Calculated properties

| Compound | Case | Functional | Remark | Result |
|---|---|---|---|---|
| bare (0001) surface of α-Al2O3 | I atom (bonded to Si, and to Al of the surface) of intact adsorbed SiH2I2, adsorbate coverage of 0.73 per nm² | r²SCAN ΔSCF on r²SCAN+rVV10 geometries | its lab check passed, but had no case like this; at best metastable, as a reacted form is lower | E_B(I 3d5/2) (adsorbate-free surface E_vac = 0, calibrated to one experimental line) 625.59 eV |
| bare RuAl(110) | I atom (bonded to H, and to 2 Ru of the surface) of intact adsorbed HI, coverage 1.00 per nm² | PBEsol ΔSCF on r²SCAN+rVV10 geometries | its lab check passed, but had no case like this; at best metastable, as a reacted form is lower | E_B(I 3d5/2) (E_F = 0, calibrated to one experimental line) 620.96 eV |
| clean (0001) surface of ruthenium | I atom (bonded to H, and to Ru of the surface) of intact adsorbed HI, adsorbate coverage of 0.99 per nm² | r²SCAN ΔSCF on r²SCAN+rVV10 geometries | its lab check passed, but had no case like this; at best metastable, as a reacted form is lower | E_B(I 3d5/2) (E_F = 0, calibrated to one experimental line) 620.73 eV |
| clean (111) surface of iridium | I atom (bonded to 3 Ir of the surface) of reacted HfI4 (split into HfI3 (on Ir) and I (on Ir)), adsorbate coverage of 0.98 per nm² | RPBE ΔSCF on r²SCAN+rVV10 geometries | its lab check passed, but had no case like this; other products may be lower | E_B(I 3d5/2) (E_F = 0, calibrated to one experimental line) 619.87 eV |